Task: estimate the DFT (PBEsol) result for Ga3Al2P2Sb3 (space group R3m, no. 160) (remark: without LO-TO splitting).
Answer: highest phonon wavenumber at q = 0 (without LO–TO splitting) 415 cm-1

Task: estimate the DFT (r2SCAN) result for Cs2Li2TiTe4 (space group C222, no. 21).
Answer: electron effective mass 1.81 mₑ

Task: estimate the Stillinger-Weber (force field) result for Hg3STe2 (space group Imm2, no. 44).
Answer: atomic volume 31 A^3/atom

Q: What does hybrid DFT (HSE06) give for Cs2Be2PAs (space group P-6m2, no. 187)?
A: The computed E_gap is 0.9 eV.

Task: estimate the hybrid DFT (HSE06) result for Mg6S2Te3Se (space group P1).
Answer: computed minimum direct energy gap 3.118 eV

Q: What does DFT (LDA) give for Mg2Sn2P3As (space group C2) (+1.5% biaxial strain in the (001) plane)?
A: The atomic volume is 26 A^3/atom.

Q: What does DFT (LDA) give for InNH2 (space group P3m1, no. 156)?
A: The computed minimum direct energy gap is 1.914 eV.

Q: What does DFT (r2SCAN) give for Zr2ZnAl (space group I4/mmm)?
A: The lattice parameter a is 4.335 angstrom, the length of lattice vector c is 8.001 angstrom, the mass density is 6.069 g/cc and the average nearest-neighbor distance ⟨dNN⟩ is 2.950 angstrom.